DFT results

HfZrTa2S8 (P2/m) was studied in DFT (LDA), where its density of states N(E) averaged over approximately EF ± 0.4 eV equals 0.330 states/eV per atom. Within SCAN, GaAlAsSb (P3m1) is found to have a frequency of the lowest Γ-point optical mode (negative values denote imaginary frequencies) of 72.24 1/cm. LiMg7 (P-6m2, no. 187) (-0.5% biaxial strain in the (0001) plane) was studied in CHGNet 0.3.0 (machine-learned potential), where its frequency of the lowest Γ-point optical mode (negative values denote imaginary frequencies) equals 60.76 1/cm. Na2BiSbO6 (R3, no. 146) (+1% biaxial strain in the (0001) plane) was studied in GW (G₀W₀@PBE), where its theoretical lowest direct bandgap equals 3.210 eV. WPF (P-6m2, no. 187) was studied in vdW-DF, where its formation energy per atom equals -0.45 eV per atom. FeLa2BiO6 (R-3, no. 148) was studied in MACE-MPA-0 (machine-learned potential) (remark: without LO-TO splitting), where its highest phonon wavenumber at q = 0 (without LO–TO splitting) equals 511 1/cm. ScInN2 (P4/mmm, no. 123) was studied in hybrid DFT (HSE06), where its theoretical band gap equals 1.65 eV. Within LAK, Sn2HfTiO6 (Amm2, no. 38) (-1.2% uniaxial strain along [001]) is found to have a hole effective mass (harmonic mean over directions) of 0.513 m_0.